transition-state theory on r2SCAN+rVV10 gives the reaction OH* + Si(OH)(OtBu)3 → C12H27O4Si* + H2O (Si(OH)(OtBu)3 = tris(tert-butoxy)(hydroxy)silane) on methylated amorphous SiO₂ with 2.8 Si-CH₃/nm² and 1.4 OH/nm² (model of SiOCH) (1.45 nm² supercell, gas pressure 10 Pa) (remark: this method missed its lab check on sticking probabilities; one patch of a glass that a learned potential made; the slab may have a lower form; with estimated vibrations) a log10 of the net rate per site in s⁻¹ at 150 °C, ignoring competing reactions of -8.7, a log10 of the net rate per site in s⁻¹ at 250 °C, ignoring competing reactions of -7.9, a log10 of the net rate per site in s⁻¹ at 350 °C, ignoring competing reactions of -7.3 and a log10 of the net rate per site in s⁻¹ at 450 °C, ignoring competing reactions of -6.8.

transition-state theory on r2SCAN+rVV10 gives the reaction Ru(chd)(CO)3 → Ru(chd)(CO)2* + CO (Ru(chd)(CO)3 = tricarbonyl(1,3-cyclohexadiene)ruthenium) at a full inhibitor layer of acetylacetone (enol) (bound by Hacac + NH2* → C5H7O2* + NH3; 3.4 per nm²), less one molecule per cell, on amorphous Si₃N₄ with 4.3×10¹⁴ cm⁻² NH₂ and 4.3×10¹⁴ cm⁻² NH (1.16 nm² supercell, gas pressure 10 Pa) (remark: not checked against measurements; a lower path may exist; from a constrained structure, not a true saddle; its edge-sharing tetrahedra may be unusually reactive; one patch of a glass that a learned potential made; the slab has a lower form; with estimated vibrations) a log10 of the net rate per site in s⁻¹ at 150 °C, ignoring competing reactions of -21.1, a log10 of the net rate per site in s⁻¹ at 250 °C, ignoring competing reactions of -17.2 and a log10 of the net rate per site in s⁻¹ at 350 °C, ignoring competing reactions of -14.5.

transition-state theory on optB88-vdW//r2SCAN+rVV10 predicts that the reaction HfCp(NMe2)3 → C11H22HfN3* + H* (by C-H scission; HfCp(NMe2)3 = (cyclopentadienyl)tris(dimethylamido)hafnium) at a full inhibitor layer of pyridine (bound by pyridine → pyridine*; 2.5 per nm²), less one molecule per cell, on bare Ru(0001) (1.57 nm² cell, gas at 10 Pa) (remark: not checked against measurements; assumes that the H is carried off; with estimated vibrations) has a log10 of the net rate per site in s⁻¹ at 150 °C, ignoring competing reactions of 4.1, a log10 of the net rate per site in s⁻¹ at 250 °C, ignoring competing reactions of 4.0 and a log10 of the net rate per site in s⁻¹ at 350 °C, ignoring competing reactions of 3.0.